Calculated properties

LDA run on monoclinic CaCoS₂O₈ [C2/m] finished: largest spin moment on one atom = 2.651 μB
r²SCAN+D3(BJ)-ATM run on tetragonal Cs₂VF₄(100) surface [I4/mmm], 8.5 Å film (remark: not the ground state) finished: largest spin moment on one atom = 2.419 μB